Calculated properties

Q: What does transition-state theory on rev-vdW-DF2//r2SCAN+rVV10 give for the reaction O-H* + Al(iBu)3 → O-Al(iBu)2* + isobutane (Al(iBu)3 = triisobutylaluminium) on methylated amorphous SiO2 (a model of SiOCH), with 2.8 Si-CH3 and 1.4 OH per nm² (1.45 nm² cell, gas at 10 Pa) (remark: this method missed its lab check on sticking probabilities; crowded by its periodic images; one patch of a glass that a learned potential made; the slab may have a lower form)?
A: The Ea(from adsorbed state, 250 °C) in the Arrhenius rate law is 0.18 eV and the log10 k_fwd (k_fwd in s⁻¹, adsorbed reactant) at 250 °C is 11.3.